formula & space group & system & theory & mean distance to the closest neighbouring atom [angstrom] & film thickness (nucleus to nucleus) [angstrom] & min. internuclear distance [angstrom] \\
\hline
RbBiO$_2$ (001) & C2/c & film 12.6 angstroms in thickness & PBE & 2.285 & 10.48 & 2.014 \\
SnSiO$_4$ (100) & P$\bar{4}$2$_1$m & film 6.8 angstroms in thickness & PBE & 1.756 & 6.549 & 1.652 \\